Computed values

* tetragonal LiGe₃P₃ (I4/m, No. 87): hybrid DFT (HSE06) calculated minimum direct energy gap 2.07 eV
* tetragonal CeHfO₄ (I4₁/a, No. 88): hybrid DFT (HSE06) calculated minimum direct energy gap 3.59 eV